Simulation summary

AlHF₂ on the (111) surface of platinum by detailed balance with unit sticking on rev-vdW-DF2 (remark: this method missed its lab check on binding energies) -> log10(k_d/s⁻¹) for desorption at 200 °C 6.7, log10(k_d/s⁻¹) for desorption at 300 °C 8.2, log10(k_d/s⁻¹) for desorption at 400 °C 9.2
amorphous multicomponent oxide with In, Ga and Zn cations in a mole ratio of 1:4:1, O atom (neighbours Ga at 1.82 Å (which has 4 O), Zn at 2.00 Å (4 O), In at 2.12 Å (6 O)), defect-free, melt-quenched sample 6, broadened by 1 eV, energy scale aligned to the experimental peak of ZnO by r2SCAN with half a core hole (remark: such values missed their lab check; a learned potential made the glass) -> E_peak (O K-edge XAS, peak 5 of 5) 545.1 eV